SnSiO4 in Cmmm, at 8 GPa
functional: rigid-ion Morse (force field)
remark: without LO-TO splitting
maximum zone-center phonon frequency (no LO-TO splitting): 979 cm-1

MgPbN2 in P3m1, at 12 GPa
functional: DFT-PBEsol
remark: without LO-TO splitting
maximum zone-center phonon frequency (no LO-TO splitting): 621 cm-1